DFT results

When S at the Σ9 symmetric tilt grain boundary with [1-10] tilt axis and (114) habit plane in fcc Cu (one segregated atom for every 1.08 nm² of boundary) is calculated with r2SCAN meta-GGA (remark: not checked against measurements), the E(solute at its as-cleaved free-surface site) − E(solute on a substitutional site in bulk Cu) is -1.89 eV.
When the band of the symmetric Si-Cl stretch of Cl bonded to Si (mixed with the Si-Si stretch of SiH bonded to two Cl and Si; one mode per cell) at the reacting site after the step SiH2Cl2(g) → SiHCl2* + H* (at the two atoms of one dimer (bare Si and bare Si)) on clean Si0.75Ge0.25(001)-2×1 (cell covering 2.4 square nanometres) is calculated with rev-vdW-DF2 (remark: the product may have lower forms), the vibrational frequency in the harmonic approximation is 512 cm-1.
We ran CCSD(T)//ωB97X-D3(BJ) on the gas-phase dissociative electron attachment e⁻ + NbOF → NbO + F⁻ (remark: not checked against measurements; some of this molecule's thresholds have a large triples correction) and found that its thermodynamic threshold energy at 0 K is 2.43 eV.
When polar o-HfO2 with 25% of the cations replaced by Sn (0 GPa, Hf24Sn8O64 quasirandom supercell, single configuration) is calculated with r2SCAN+rVV10, the εr^S (static, mean) is 21.8, the static dielectric tensor component ε11 at fixed strain, with 1 along the long axis a is 17.8, the ε22^S (static) is 22.5 and the εcc(0) at fixed strain, c being the polar axis is 24.9.